Computed values

We ran r2SCAN with HSE06 band edges on a substitutional cobalt impurity at the magnesium site in MgCdSi2P4 (I-4, No. 82) and found that its unpaired electrons (charge +1) is 2, its unpaired electrons (charge 0) is 3 and its unpaired electrons (charge -1) is 2.
We ran r2SCAN with HSE06 band edges on a substitutional silicon impurity at the antimony site in Mg2GaSbN4 (Pmn2_1, No. 31) (remark: further charges may be stable) and found that its unpaired electrons (charge 0) is 1 and its unpaired electrons (charge -1) is 0.00.